ordered Ta0.5Nb0.5Co3Al2 (I4/mmm) by PET-OMat-S (machine-learned potential) => shear modulus (VRH average) 95.73 GPa, Hill-averaged Young's modulus 245.2 GPa, frequency of the highest optical mode at Γ in the computed cell 387.0 cm-1, mixing energy relative to NbCo3Al2 and TaCo3Al2 in the P4/mmm structure -0.021 meV/atom, Hill-averaged Poisson ratio 0.281, longitudinal sound speed in the polycrystalline material 6.197 km/s
Ba2Mg3Ag (R-3m) by PBEsol => heat of formation -0.11 eV per atom
2H-BaNiO3 (P63/mmc), -3% uniaxial strain along [0001], other dimensions held by r2SCAN+rVV10 => strain energy Es 10.98 meV/atom, σ_uniaxial (tensile > 0) -9.280 GPa
NaSr2LaSe4 (P2/m) by PBEsol+D3 => heat of formation -2.01 eV per atom
Rb2BiSbO4 (C2), -1.5% [100] uniaxial strain by CHGNet 0.3.0+D3(BJ) (machine-learned potential) => mean atomic volume 20.4 Å^3/atom
Hf4ZnGaO2 (P-6m2) by SOGGA11 => mean atomic volume 15.9 Å^3/atom
Sr2AsBr (R-3m) by PBEsol => Debye temperature (elastic) 217.4 K
ordered TiSi0.5Sn0.5 (I-4m2) by PBEsol => lowest optical-branch frequency at the BZ center (negative for an imaginary mode) 133.1 cm-1, ρab (phonon-limited, 300 K) 39.64 uOhm cm, phonon-limited electrical resistivity ρc at 300 K 31.75 uOhm cm, electron-phonon coupling parameter 0.474, electron mean free path at 300 K 3.894 nm
Ag2HgSnS2TeSe (P1) by HSE06 => calculated electronic band gap 0.59 eV
W3Se4Te2 (P-3m1) by r2SCAN+rVV10 => mean atomic volume 22.4 Å^3/atom
HfCuSiP (P4/nmm) by r2SCAN+rVV10 => calculated electronic band gap 0.00 eV
Sc4GaN5 (Immm) by HSE06 => heat of formation -1.66 eV per atom
CaInCl3 (Cmcm) by evGW0@PBEsol => calculated electronic band gap 5.28 eV
Al4Te2SeS (R3m) by r2SCAN+D3(BJ) => lowest optical-branch frequency at the BZ center (negative for an imaginary mode) 20.90 cm-1
Ge5SnS5Te (P3m1) by r2SCAN (remark: doubtful: it relaxed to a cell whose proportions differ from the given one's by over 8%) => shear modulus (VRH average) 8.51 GPa, Hill-averaged Young's modulus 21.89 GPa, C11 49.89 GPa, C12 17.44 GPa, C13 15.49 GPa, C33 11.89 GPa
SbAlO3 (Pm-3m) by PBEsol => heat of formation -1.94 eV per atom